Calculated properties

When the (10-10) surface of Hf5Ge3 in P63/mcm is calculated with r2SCAN, the work function is 4.39 eV. We ran r2SCAN on strontium lutetium telluride (SrLu2Te4) in Pnma and found that its net magnetic moment is 0.00 μB/atom.